DFT results

| crystal | symmetry | functional | volume [Å³ per atom] |
|---|---|---|---|
| chi-C2Fe5 | - | r2SCAN meta-GGA | 9 |
| rhombohedral CdIn4SSb4 | R3m, No. 160 | r2SCAN meta-GGA | 33 |
| monoclinic Ca2O4Zr | C2/m, No. 12 | r2SCAN meta-GGA | 16 |
| perovskite LuGaO3 | Pnma | HSE06 hybrid DFT | 11 |